Calculated properties

At the PBEsol level, MAX-phase CGaNb₂ (-1.2% (112̄0) biaxial strain) shows a minimum optical phonon frequency ω_min at the Γ point (imaginary modes negative) of 86.51 cm-1. At the r²SCAN level, HgMg₂Se₅Zn₂ [I4̄m2, tetragonal] (P = 0.5 GPa) shows a minimum optical phonon frequency ω_min at the Γ point (imaginary modes negative) of 25.14 cm-1, an average high-frequency dielectric constant of 6.051 and an orientationally averaged refractive index in the long-wavelength limit of 2.460. According to PET-OMAD-S (machine-learned potential), Al₃Ga₂P₂Sb₃ [R3m, rhombohedral] (P = 6 GPa) has a minimum optical phonon frequency ω_min at the Γ point (imaginary modes negative) of 29.70 cm-1. At the PBEsol level, Al₂As₃Ga₃N₂ [R3m, rhombohedral] shows a minimum optical phonon frequency ω_min at the Γ point (imaginary modes negative) of 43.87 cm-1. At the HSE06+D3(BJ) level, CTa₂Te₂ [R3̄m, rhombohedral] (in the unit cell of Ta₂CSe₂) shows a minimum optical phonon frequency ω_min at the Γ point (imaginary modes negative) of 107.7 cm-1. At the SG4 level, BaO₃Pd [P6₃22, hexagonal] shows a minimum optical phonon frequency ω_min at the Γ point (imaginary modes negative) of -53.09 cm-1, an average high-frequency dielectric constant of 5.242 and an orientationally averaged refractive index in the long-wavelength limit of 2.289. According to PBEsol, ordered GaP₀.₈Sb₀.₂ [Cm, monoclinic] has a minimum optical phonon frequency ω_min at the Γ point (imaginary modes negative) of 54.98 cm-1. According to r²SCAN, GaIn₃S₃Se₃ [R3, rhombohedral] (-2% (0001) biaxial strain) has a minimum optical phonon frequency ω_min at the Γ point (imaginary modes negative) of 51.12 cm-1. According to BEEF-vdW, MgSiPSb [I212121] (on the lattice of MgSiPAs) has a minimum optical phonon frequency ω_min at the Γ point (imaginary modes negative) of 39.30 cm-1. At the PBEsol level, C₄HfNbTa₂ [Pmmm, orthorhombic] shows a minimum optical phonon frequency ω_min at the Γ point (imaginary modes negative) of 92.22 cm-1, a λ_ep of 0.764 and a 300 K electron mean free path of 4.463 nm. At the r²SCAN level, Au₃Ba₂Si [Pmm2, orthorhombic] shows a minimum optical phonon frequency ω_min at the Γ point (imaginary modes negative) of 50.86 cm-1. At the PBEsol level, C₅NbRuW₃ [P3m1, trigonal] shows a minimum optical phonon frequency ω_min at the Γ point (imaginary modes negative) of 95.67 cm-1, a ρ_ab (phonon-limited, 300 K) of 28.80 μΩ-cm, a phonon contribution to the c-axis resistivity at 300 K of 172.7 μΩ-cm, a λ_ep of 0.230 and a 300 K electron mean free path of 6.729 nm.